formula; symmetry; system; theory; average lattice thermal conductivity at room temperature from the Boltzmann transport equation with r2SCAN [W/m·K]; r2SCAN BTE phonon thermal conductivity κ_ph in the direction of poorest heat conduction at room temperature [W/m·K]; max-to-min anisotropy ratio of the phonon thermal conductivity at room temperature from r²SCAN BTE calculations; average frequency-normalised phonon linewidth at room temperature (Boltzmann transport, r2SCAN) [%]; ratio of coherence conductivity κ_c to total lattice thermal conductivity κ_L at room temperature (BTE with the r2SCAN functional) [%]
In2Al2SnTe4; C2; temperature: 300; Boltzmann equation in r²SCAN+rVV10; 3.70; 3.19; 1.35; 1.00; 1.00
zircon-type yttrium arsenate; I4₁/amd, tetragonal; temperature: 300; Boltzmann equation in r²SCAN; 13.31; 11.05; 1.61; 1.23; 3.32